| Compound | Symmetry | Functional | Remark | Onset of direct absorption at 1 per μm [eV] | Calculated onset above band gap [eV] | Onset of direct absorption at 10 per μm [eV] | Direct absorption at 589 nm [per μm] | Efficiency of an ideal solar cell 0.5 μm thick by direct absorption [%] |
|---|---|---|---|---|---|---|---|---|
| As1 Cl6 Na1 Tl2 | R-3 | r²SCAN+rVV10 shifted to the HSE06 gap | - | 4.18 | 0.11 | 4.31 | 0.00 | 0.0 |
| ZnAl10O16 | R3m | r²SCAN shifted to the HSE06 gap | - | 6.59 | 0.18 | 7.85 | 0.00 | 0.0 |
| dicesium carbonate | Pnma | r²SCAN shifted to the HSE06 gap | - | 6.15 | 1.37 | 7.24 | 0.00 | 0.0 |
| F1 Na5 Nd4 O16 Si4 | I-4 | r²SCAN shifted to the HSE06 gap | 4f levels left out | 6.70 | 0.37 | 7.39 | 0.00 | 0.0 |
| C9H11NO5S | P2_1 | r²SCAN+rVV10 shifted to the HSE06 gap | - | 5.44 | 0.02 | 5.47 | 0.00 | 0.0 |
| Cl2 O6 Pb3 Se2 | C2/c | r²SCAN shifted to the HSE06 gap | - | 4.22 | 0.12 | 4.78 | 0.00 | 0.0 |
| Ba2Mg(BO3)2 | R-3m | r²SCAN shifted to the HSE06 gap | - | 7.21 | 0.60 | 7.43 | 0.00 | 0.0 |
| Ca1 K2 O4 Ti1 | Pmn2_1 | r²SCAN shifted to the HSE06 gap | - | 5.91 | 0.87 | 6.42 | 0.00 | 0.0 |
| C3H5N5 | P2_1/c | r²SCAN+rVV10 shifted to the HSE06 gap | - | 5.18 | 0.26 | 5.24 | 0.00 | 0.0 |
| ordered Na0.5Li0.5Cl | P4/mmm | r²SCAN shifted to the HSE06 gap | - | 6.95 | 0.01 | 7.55 | 0.00 | 0.0 |
| stannous phosphite | Cc | r²SCAN+rVV10 shifted to the HSE06 gap | - | 4.67 | 0.26 | 5.02 | 0.00 | 0.0 |
| ordered Cs0.5Na0.5BCl4 | P-3 | r²SCAN+rVV10 shifted to the HSE06 gap | - | 7.61 | 0.13 | 7.89 | 0.00 | 0.0 |